First-principles data

AlCr2B in P63/mmc, hexagonal / r2SCAN+rVV10 / atomic volume 11.2 A^3/atom
Ta2Si3C5 in P3m1, trigonal, [0001] axis strained uniaxially by -0.75% / r2SCAN meta-GGA / atomic volume 11.8 A^3/atom